Within r²SCAN+rVV10, CrSnInF6 (#143) (remark: doubtful) is found to have an electron effective mass of 1.24 m_e. La2GeI2 (#12) was studied in HSE06+D3, where its lattice constant a equals 7.742 Å, its lattice constant b equals 4.481 Å, its lattice constant c equals 11.28 Å, its density equals 5.268 g/cm³, its mean distance to the nearest neighbour equals 3.163 Å and its mean distance from Ge to its 6 nearest neighbours equals 3.078 Å. F at the O position (site 2 of 3) in ordered Hf0.25Ti0.75O2 (#71) (1-in-32 replacement) was studied in CAM-B3LYP (remark: doubtful), where its calculated widest gap near the Fermi level equals 4.023 eV and its calculated gap between filled and empty levels equals 4.023 eV. Within r²SCAN+rVV10, Ni6Y2B (#225) is found to have a calculated band gap of 0.00 eV. Al3Ag4 (#166) was studied in PET-OMat-S (machine-learned potential), where its volume equals 17.2 Å³/atom. LaIr2In2 (I4/mmm) was studied in DFT (r2SCAN), where its lattice constant a equals 4.353 Å, its lattice constant c equals 11.68 Å, its density equals 11.29 g/cm³, its mean distance to the nearest neighbour equals 2.739 Å and its shortest distance between two atoms equals 2.427 Å. ordered Fe2Ga0.5Al2.5 (#123) was studied in DFT (r2SCAN), where its density of states within about 0.2 eV of the Fermi level equals 0.680 states/eV per atom, its spin polarisation near the Fermi level equals -52.79 % and its largest spin moment on one atom equals 1.696 μB. Within DFT (PBEsol), neutral antisite Ta on the Ge sublattice (site 1 of 2) in Ti3TaSi2Ge2 (#25) (32-atom supercell) is found to have a density of states within about 0.4 eV of the Fermi level of 0.657 states/eV per atom. Within vdW-DF3-opt1, Ru3Cr (#59) is found to have a density of states within about 0.2 eV of the Fermi level of 1.006 states/eV per atom. Within OFR2, Ga3Cu3Ti2Hf (#38) (remark: doubtful: it includes the strain energy of another functional's geometry) is found to have a formation energy of -0.34 eV/atom. Within DFT (r2SCAN), the (110) surface of TiNi2Al (Fm-3m) (8.2 Å film) is found to have a density of states within about 0.2 eV of the Fermi level of 0.655 states/eV per atom. Within r²SCAN+D3(BJ), SnPt2SSe5 (P3m1) is found to have a lattice constant a of 3.723 Å and a lattice constant c of 16.75 Å. Within BEEF-vdW, a neutral Zn vacancy (site 6 of 8) in Zn2SeTe (P3m1) (48-atom cell) (remark: doubtful) is found to have a net spin moment of the cell of 0.223 μB and a largest spin moment on one atom of 0.037 μB. a CdK2Cl4(100) slab (#12) (22.9-Å-thick slab) was studied in HISS, where its electron affinity equals 1.79 eV. Within DFT (PBEsol), a neutral Mg-on-Sr antisite in Sr3MgP (Pm-3m) (40-atom cell, from the pure elements) is found to have a formation energy of 1.08 eV. ordered Mg0.125Zn0.875O (#12) was studied in hybrid DFT (HSE06), where its lattice constant a equals 10.00 Å, its lattice constant b equals 3.018 Å and its lattice constant c equals 10.45 Å. Within DFT (r2SCAN), a neutral Cu vacancy in Cu2ZnGaTe4 (I-42m) (32-atom cell, from the pure elements) is found to have a formation energy of 0.94 eV. TaV2Si6 (C222) was studied in DFT (r2SCAN), where its lattice constant a equals 4.651 Å, its lattice constant b equals 7.980 Å and its lattice constant c equals 6.405 Å. AgIn7 (#187) was studied in hybrid DFT (HSE06), where its calculated band gap equals 0.00 eV. A neutral P vacancy (site 1 of 2) in Sc4P3Te (#194) (48-atom supercell, referenced to the pure elements) was studied in PET-MAD-S 1.6 (machine-learned potential), where its formation energy equals 3.95 eV. CdZnMgSe2Te (#36) was studied in MACE-MPA-0 (machine-learned potential), where its volume equals 29.0 Å³/atom. Pd at the Rh position in Rh6B2Sn3Bi2 (#189) (1-in-12 replacement) was studied in DFT (LDA) (remark: doubtful: it includes the strain energy of another functional's geometry), where its substitution energy equals 0.26 eV. an ordered Hf0.8Zr0.2C(100) slab (#87) (14.6-Å-thick slab) was studied in hybrid DFT (HSE06), where its density of states within about 0.2 eV of the Fermi level equals 0.071 states/eV per atom. an AgPdZr(11-20) slab (#194) (9.4-Å-thick slab) was studied in r²SCAN+D3(BJ)+SOC, where its work function equals 4.05 eV.